Computed values

Compound & Symmetry & System & Method & Remark & Result \\
\hline
diffusion of the pair of substitutional Pd and a vacancy on Ni sites along the Σ3 (111)[1-10] symmetric tilt grain boundary in CsCl-type NiAl & - & - & DFT (r2SCAN) & not checked against measurements; a lower path may exist & diffusion barrier along [1$\bar{1}$0] 2.66 eV; diffusion barrier along [11$\bar{2}$] 2.66 eV; lowest-direction migration energy relative to bulk -0.08 eV; migration barrier in the easiest direction minus the bulk's, plus the segregation energy -0.51 eV \\
VN & P$\bar{6}$m2 & vacancy-mediated Si diffusion, on the N sublattice, in a pair with one N vacancy & PBEsol on r²SCAN geometries & not checked against measurements; a structure wasn't relaxed in its final electronic state; an upper bound; activation energies built on it missed their lab check & migration barrier within the (001) plane 3.57 eV; upper limit on the migration energy for diffusion in all three dimensions 4.86 eV; energy of the highest solute–vacancy exchange transition state above the lowest-energy solute–vacancy pair 1.63 eV \\
Al$_{3}$Ti & I4/mmm & vacancy-mediated Cd diffusion, on the Al sublattice, in a pair with one Al vacancy & RPBE on r²SCAN geometries & not checked against measurements; an upper bound; activation energies built on it missed their lab check & migration barrier within the (001) plane 0.88 eV; upper limit on the migration energy for diffusion in all three dimensions 1.35 eV; energy of the highest solute–vacancy exchange transition state above the lowest-energy solute–vacancy pair 0.73 eV \\
Ta$_{2}$N & P$\bar{3}$1m & vacancy-mediated Ga diffusion, on the Ta sublattice, in a pair with one Ta vacancy & optB86b-vdW on r²SCAN geometries & not checked against measurements; activation energies built on it missed their lab check & migration barrier within the (001) plane 3.77 eV; upper limit on the migration energy for diffusion in all three dimensions 3.89 eV; energy of the highest solute–vacancy exchange transition state above the lowest-energy solute–vacancy pair 3.30 eV \\